TaC2O4 (space group Cm) | r2SCAN+rVV10 | density 4.39 g/cm³ | energy above competing phases 287 meV/atom | cohesive energy 6.75 eV/atom
Ca3H2O4 (space group #186) | r2SCAN+rVV10 | density 2.88 g/cm³ | energy above competing phases 19 meV/atom | cohesive energy 5.10 eV/atom